When Cs2Pb2I4ClBr (Amm2) is calculated with r²SCAN, the heat of formation is -1.45 eV per atom.